Formula	Space group	Theory	Energy of formation [eV per atom]
tetragonal ThCuPO	P4/nmm, tetragonal	r2SCAN+rVV10	-2.21
rhombohedral CuGePS	R3m, rhombohedral	HSE06+D3	-0.28
tetragonal ZrVGe	I4/mmm, tetragonal	r²SCAN	-0.76
tetragonal Hf3Rh	I-42m, tetragonal	GGA-PBEsol	-0.42
trigonal LiTm2Rh3	P-3m1, trigonal	r²SCAN	-0.75
orthorhombic ScCrOS2	Pnma, orthorhombic	r²SCAN	-2.07
trigonal Pd2InSe3	P-3m1, trigonal	r2SCAN+rVV10	-0.46
orthorhombic Ba3Bi5	Fdd2, orthorhombic	r2SCAN+rVV10	-0.90
orthorhombic sodium monophosphide	P2_12_12_1, orthorhombic	HSE	-0.44
orthorhombic barium vanadium sulfide	Cmc2_1, orthorhombic	r²SCAN	-1.66
orthorhombic ScSe3	Cmcm, orthorhombic	rev-vdW-DF2	-1.06
LaFe2P2	I4/mmm	r²SCAN	-0.92
monoclinic Nb2Mo2C3	C2/m, monoclinic	r²SCAN	-0.40
trigonal MnTa3Se8	P-3m1, trigonal	r2SCAN+rVV10	-0.86
BaGa2O3S	Imm2	r2SCANh	-2.21
Sc4GeS3	Cmmm	r²SCAN	-1.85
monoclinic Ca5CdO6	C2/m, monoclinic	r²SCAN	-2.90
orthorhombic CsDy2Cl7	Pnma, orthorhombic	r2SCAN+rVV10	-2.70
K3NdSb2O6	P-3	r²SCAN	-2.13
rhombohedral LaGaSe2	R-3m, rhombohedral	HSE	-1.45
CuAlSeS	I212121	r2SCAN+rVV10	-0.84
hexagonal perovskite Ba5Nb4O15	-	HSE	-3.02
tetragonal CdIn2GeN4	I-42m, tetragonal	HSE06+D3	-0.04
WMo4	C2/m	r²SCAN	0.00